First-principles data

Compound	Space group	Functional	Calculated band gap [eV]	experiment
Cu2In2Se3S	C2	DD-r²SCANH with spin-orbit coupling	0.62	CuInS0.5Se1.5 (alloy, I-42d): band gap 1.0 eV (film, spray pyrolysis)
Zn2SnSiAs4	I-4	HSE06	1.37	-